Calculated properties

| crystal | symmetry | theory | remark | ΔEf [eV/atom] |
|---|---|---|---|---|
| AlTaO4 | P1 | LDA | doubtful: it includes the strain energy of another functional's geometry | -3.21 |
| B5NP4 | R3m, rhombohedral | MACE-MPA-0 (machine-learned potential) | - | -0.29 |